Calculations on Ba₂SrCaBi₂Br₂ in R3m with HSE06 (remark: doubtful: it includes the strain energy of another functional's geometry) yield a ΔH_mix relative to BaCaBiBr (R3̄m) and BaSrBiBr (R3̄m) of 5.500 meV per atom.